DFT results

DFT-r2SCAN predicts that a two-dimensional (2D) nanosheet of cadmium fluoride (uniaxial ε = +0.8% along the shortest lattice translation) has a computed smallest direct gap of 4.562 eV.
MS2 predicts that the silver zinc lead sulfide Ag2ZnPbS4 [No. 121] (remark: doubtful) has a density of states within about 0.2 eV of the Fermi level of 0.088 states/eV per atom.
DFT-PBEsol gives the potassium mercury arsenide K4HgAs2 [No. 166] a bulk modulus of 16 GPa.
optB88-vdW predicts that CdLa2P2Te [No. 187] has a volume of 34.8 Å³ per atom.
DFT-r2SCAN gives ordered Mg0.2Hg0.8S [No. 82] (uniaxial [110] strain of +3%) a volume of 25.5 Å³ per atom.
MACE-MPA-0 (machine-learned potential) gives intermetallic MnCoAl2 [No. 123] (-2.4% (110) biaxial strain) a volume of 12.0 Å³ per atom.
MACE-MPA-0+D3(BJ) (machine-learned potential) predicts that Si2CN4 [Aea2] (+2.4% biaxial strain in the (001) plane, other dimensions held) has an energy relative to the unstrained cell of 21.47 meV/atom and a mean in-plane stress, positive in tension of 10.23 GPa.
DFT-r2SCAN gives ordered Mg0.5Zn0.5Se [No. 8] (+1.6% (100) biaxial strain) a hole mass (harmonic mean over directions) of 0.505 m_e, an energy relative to the unstrained cell of 3.434 meV/atom and a mean in-plane stress, positive in tension of 1.447 GPa.